We ran r2SCAN ΔSCF on r2SCAN+rVV10 geometries on a surface N atom (bonded to 5 Ta, and to Si of the adsorbate; 0.6 Å below the adsorbate-free surface's top heavy atom) beside intact adsorbed SiH3(NiPr2) on bare cubic TaN(100), distorted (coverage 0.65 per nm²) (remark: its lab check passed, but had no case like this; the thin slab distorts; the surface is metastable, as it has a lower form; the slab is probably too thin, so it may be 0.4 eV off; at best metastable, as a reacted form is lower) and found that its BE(N 1s) relative to the Fermi edge with single-line experimental calibration is 397.85 eV, its N 1s chemical shift referenced to the substrate's own N 1s line is -0.58 eV, its initial-state contribution to the substrate-referenced nitrogen 1s binding-energy shift is -0.84 eV and its final-state (screening) contribution to the N 1s binding energy shift from the substrate line is 0.26 eV.

We ran HSE06 hybrid DFT on Pt_{i} in monoclinic Al7BN8 (No. 8) (alloy with ordered site occupancies) and found that its closest platinum–nitrogen distance, charge state +4 is 2.07 angstrom, its closest platinum–nitrogen distance, charge state +2 is 1.82 angstrom, its closest platinum–boron distance, charge state +1 is 1.93 angstrom, its closest platinum–boron distance, charge state 0 is 1.90 angstrom and its closest platinum–boron distance, charge state -2 is 1.93 angstrom.

We ran optB88-vdW//rev-vdW-DF2 on the reaction CH3* → CH2* + H* on Al-terminated γ-TiAl(110) precovered with 10.2 CH3 per nm² (1.37 nm² cell) (remark: the same calculation in rev-vdW-DF2 missed its lab check on clean surfaces' barriers; the layer has a lower arrangement that the search missed; the surface itself rearranges; counts from the reactant's rearranged layer; the top may be too high, as its layer is in a higher form than the reactant's; may include a further rebuilding of the surface) and found that its transition-state destabilisation relative to the clean surface, both energies referenced to the gas (positive = less stable) is 0.12 eV.

We ran r2SCAN+rVV10 on rev-vdW-DF2 geometries on an ordered monolayer of the amine C8H19N (R-NH2 → RNH2*, R = octyl) on uncoated AlN(10-10) substrate (4.32 molecules/nm², 2 per cell) (remark: not checked against measurements; protons moved, so the layer isn't quite the equation's product) and found that its energy change per molecule on reaction of the gas with the uncoated surface (negative if energy is released) is -3.17 eV.

We ran HSE06 on r2SCAN geometries on Fd-3m diamond containing 2.8×10²¹ cm⁻³ of substitutional As (1.56% of all C sites) (periodically doped with neutral impurities, r2SCAN cell parameters from before doping, excluding SOC) (remark: not checked against measurements; the Fermi level is uncertain) and found that its E_F − E_CBM is 0.419 eV.

When interstitial Cl in CaF2 (Fm-3m) (in the lowest form on its migration path) is calculated with DFT (PBEsol) (remark: not checked against measurements), the V_rel (q = +1, E_F = VBM) is 27.1 Å³ and the ΔV_rel (q = +1, E_F = E_C) is 37.9 Å³.

When nitrogen on the oxygen site near the interface of a-Al2O3 on a-In3GaZn2O8 (6.9 Å deep in the a-In3GaZn2O8 layer measured from interface 1, bonded to 1 Ga, 1 In and 2 Zn) is calculated with r2SCAN meta-GGA (remark: one site in one model; a metastable level in HSE06; the glass itself may hold the carrier; includes a wider rearrangement of the stack; not converged with the cell's size; its depth differs with its charge; the same calculation in HSE06 missed its lab check), the thermodynamic transition level ε(+5/+4) relative to the valence band maximum of amorphous In3GaZn2O8 is 0.74 eV and the thermodynamic transition level ε(+4/+3) relative to the valence band maximum of amorphous In3GaZn2O8 is 0.52 eV.

When an O atom (neighbours Ga at 1.90 Å (which has 4 O), Zn at 1.99 Å (4 O), Zn at 2.15 Å (5 O), Zn at 2.21 Å (4 O); 2.55 Å from the defect) at an O vacancy (charge 0; the missing O was bonded to 2 Ga and 1 Zn; nearest metals Zn at 1.5 Å, Ga at 1.6 Å, Ga at 2.5 Å, Zn at 3.0 Å and Ga at 3.3 Å) in a-Ga-Zn-O (cation ratio Ga:Zn = 1:1) is calculated with r2SCAN with a full core hole (remark: such values missed their lab check; a learned potential made the glass), the O K-edge onset energy relative to that of the same atom in the defect-free cell is -0.16 eV and the shift in the center of gravity of the O K-edge absorption relative to the same atom without the defect is -0.48 eV.

We ran one-shot HSE06 on r2SCAN+rVV10 orbitals and geometries on an M-phase (P21/c) ZrO2 (-101) film with 8 layers of metal ions and vacuum on both sides (NH3 adsorbed on both faces, 3 per 35 Å² on each) (remark: not checked against measurements; sensitive to the arrangement of H; the k-mesh can miss a band edge) and found that its bulk-referenced electron affinity (average of the two surfaces) is -0.23 eV.

We ran r2SCAN meta-GGA on Mn_{B} in cubic BAs (No. 216) (total spin moment of 4 μB in the 0 charge state and 5 μB in the -1 charge state) and found that its mass-weighted structural difference ΔQ = (Σ m_i ΔR_i²)^½ between charge states 0 and -1 is 1.20 amu^½ Å and its max. atomic displacement, 0/-1 is 0.05 angstrom.

We ran transition-state theory on HSE06//r2SCAN+rVV10 with r2SCAN+rVV10's prefactor on a single Ga adatom on monolayer 1T-HfS2 (remark: the same calculation in r2SCAN+rVV10 missed its lab check on barriers; the program warned about an electronic state; may depend on the cell and k-mesh; only a scale, as the barrier is under 3 kT) and found that its single-path hopping rate in the most favourable direction at 250 °C is 1.3e+11 s⁻¹ and its single-path hopping rate in the most favourable direction at 400 °C is 2.3e+11 s⁻¹.

When the band of the Si-O stretch of O bonded to two Hf and Si (mixed with the symmetric N-C stretch of CH3 bonded to N; one mode per cell) at the reacting site after the step SiMe2(NMe2)2 → SiMe2(NMe2)* + NMe2* on pristine m-HfO2(-111) surface (cell area 1.3 nm²) is calculated with r2SCAN+rVV10 (remark: not checked against measurements; the product may have lower forms), the infrared intensity I_⊥ (per cell, field perpendicular to the surface plane) is 14 km/mol.

When an O atom (bonded to 4 Zn; 2.98 Å from the defect) at interstitial H (charge +1; as a hydroxyl; nearest metals Zn at 2.2 Å, Zn at 2.4 Å, Zn at 2.4 Å, Zn at 2.7 Å and In at 2.7 Å) in amorphous In-Zn oxide (In:Zn = 1:5) is calculated with r2SCAN meta-GGA (remark: not checked against measurements; a learned potential made the glass; includes a lasting rearrangement of the glass; without the cell's charged background, about 0.2 eV higher per unit of positive charge; with the core hole its sign may differ), the initial-state contribution to the O 1s binding energy shift from the average over O atoms in the defect-free film is 0.36 eV and the ΔE_B(O 1s, initial state) with respect to the same site in the defect-free cell is 0.31 eV.

We ran HSE06 ΔSCF on r2SCAN geometries on a Ga atom (neighbours O at 1.78, 1.86 and 1.89 Å; H at 1.53 Å; nearest metal Zn at 3.21 Å; 1.53 Å from the defect) at an O vacancy holding one H (charge -1; as H on metal; the missing O was bonded to 3 Ga; nearest metals Ga at 1.6 Å, Ga at 1.7 Å, Ga at 2.1 Å, Ga at 3.4 Å and Ga at 3.5 Å) in amorphous In-Ga-Zn-O (In:Ga:Zn = 1:4:1) (remark: not checked against measurements; a learned potential made the glass; metals trap two of the electrons, and in HSE06 such forms are almost never as stable as charge +1; without the cell's charged background, about 0.2 eV higher per unit of positive charge) and found that its Ga 2p BE shift vs. mean Ga BE of the defect-free film is -0.56 eV.

When the formation of neutral [Ce(C2H5O7P2)(H2O)6] and H⁺ from the [Ce(C2H6O7P2)(H2O)6]⁺ cation in water (ligand, in any protonation state: 1-hydroxyethane-1,1-diphosphonate) is calculated with r2SCAN-D4/SMD//B3LYP-D4 with 12 explicit outer waters (remark: the same calculation in ωB97M-V/SMD missed its lab check; the method's mean absolute error on like measurements is 2.6 log units; Ce's f orbital was held fixed, which can move it by several kJ/mol), the pK_a at 25 °C is 4.1.

We ran rev-vdW-DF2 on atomic Co on a single ZrS2 sheet (1T polytype, isolated adatom) (remark: the same calculation in r2SCAN+rVV10 missed its lab check on barriers) and found that its lowest hopping diffusion barrier is 1.090 eV.

We ran rev-vdW-DF2 on r2SCAN+rVV10 geometries on an isolated Br atom on unsupported monolayer MoS2 (1H phase) with one upper-surface S vacancy (remark: barely checked against measurements) and found that its E_ads at the preferred site (vs. isolated atom, > 0 if bound) is 2.64 eV, its E_ads(½ Br2) at the deepest site is -1.41 eV and its energy relative to an adatom on the pristine sheet, at its deepest site is -1.81 eV.

We ran HSE06 hybrid DFT on the Mg_{Al}–Va_{O} pair in rhombohedral LaAlO3 (No. 167) (most stable configuration of each charge state) (remark: rough, as the host's stress is far from linear; the supercell may bias an open shell's anisotropy; not checked against measurements) and found that its strain derivative of the formation energy in charge state 0 under tensile biaxial strain in the (001) plane is -98 meV/%, its lowest slope of formation energy vs. tensile strain among defect orientations, uniaxial stress along [100], charge 0 is -58 meV/% and its strain derivative of the defect formation energy for uniaxial stress along [100] (tensile strain positive), charge state 0, maximum over defect orientations is -1 meV/%.

We ran transition-state theory on HSE06-D3(BJ)//r2SCAN+rVV10 on the reaction Si-H* + ZrI4 → Si-ZrI3* + HI (ligand exchange on a hydrogen-ended surface) on Si(100)-(2×1), with one H on each dimer atom (1.18 nm² cell) (remark: not checked against measurements) and found that its log10 surface reaction rate constant (s⁻¹, from the adsorbed state, 300 °C) is 0.1 and its log10 surface reaction rate constant (s⁻¹, from the adsorbed state, 400 °C) is 2.0.

When the As_{N}–B_{Ga} pair in GaN (charge +2, C1 symmetry, local vibrational mode: the 4th highest of 8, mostly of atoms other than the defect's B, in a phonon gap) is calculated with r2SCAN meta-GGA (remark: its lab check passed, but had no case like this), the ¹¹B→¹⁰B isotope shift of the harmonic frequency for the defect's B atom is 0.5 cm⁻¹.

When an extra F atom in amorphous WSi2 (mean over cells, most stable site half filled in equilibrium with ideal F2 gas) is calculated with RPBE on rescaled r2SCAN geometries (remark: not checked against measurements; a cell of the glass isn't fully settled; a most stable site has a host atom moved to another place, and a lower one may have been missed; a learned potential made the glass), the log10 of the gas pressure in bar at 25 °C is -68.4, the log10 of the gas pressure in bar at 100 °C is -52.9 and the log10 of the gas pressure in bar at 400 °C is -25.7.

When one Kr atom in ZrSiO4 with an amorphous structure is calculated with transition-state theory on PBE0-D3(BJ) on r2SCAN+rVV10 geometries (remark: not checked against measurements; a learned potential made the glass; uncertain by an order of magnitude or more; a real film may be far more permeable; in some cells what the saddle joins is unconfirmed), the log10 permeability in mol/(m s Pa) at 25 °C (dilute-gas limit, median of 5 cells) is -68.4, the log10 permeability in mol/(m s Pa) at 200 °C (dilute-gas limit, median of 5 cells) is -48.5, the log10 permeability in mol/(m s Pa) at 400 °C (dilute-gas limit, median of 5 cells) is -38.4 and the log10 permeability in mol/(m s Pa) at 900 °C (dilute-gas limit, median of 5 cells) is -28.2.

When the reaction Mo(C6H6)(CO)3* → Mo(C6H6)(CO)2* + CO* on Mo(110) precovered with 9.1 NH per nm² (1.75 nm² cell) is calculated with rev-vdW-DF2 (remark: the barrier may be too high, as the path starts above the reactants' lowest state; counts from the reactant's rearranged layer; the top may be too high, as its layer is in a higher form than the reactant's), the Mo–C distance in the transition state, breaking bond is 2.86 angstrom, the abs(ν_imag) at the TS, rigid slab is 36 cm⁻¹, the transition-state net Bader charge of the adsorbate is -2.54 e and the zero-point energy contribution to the forward activation barrier is 0.01 eV.

When cubic AlP (No. 216) (tensile loading in the [110] direction, uniaxial stress state) is calculated with r2SCAN meta-GGA, the small-strain Young's modulus is 137 GPa.